Simulation summary

Within DFT-r2SCAN, CrCaSi (No. 129) is found to have a formation energy of -0.35 eV per atom.

Within DFT-r2SCAN, AgMoBaP$_3$ (No. 3) (remark: the magnetic order is undecided) is found to have a largest atomic moment of 0.24 μB, a magnetisation of 0.03 T, a size of the spin polarisation at Fermi level of 2 % and a lead of parallel spins over the best other order of 0.0 meV per magnetic atom.